Computed values

RuPtPdCu [#216] (lattice fixed to that of FePtPdCu) was studied in PBEsol+DMFT, where its calculated bandgap equals 0.0 eV.